{"compound": "amorphous InGaZnO4 (cooled at 270 K/ps)", "system": "Zn atom (bonded to 3 O and 1 H; to 4 O without the defect; 1.76 Å from the defect) at an O vacancy holding one H (charge -1; as H on metal; the missing O was bonded to 1 In, 1 Ga and 2 Zn; nearest metals Zn at 1.8 Å, In at 2.0 Å, Ga at 2.2 Å, Zn at 2.3 Å and In at 3.4 Å)", "method": "HSE06 on r²SCAN geometries", "remark": "such values missed their lab check; a learned potential made the glass; it may ionize in a larger cell; metals trap two of the electrons, and in HSE06 such forms are almost never as stable as charge +1; includes a lasting rearrangement of the glass", "zinc-67 quadrupolar coupling C_Q [MHz]": 18.7}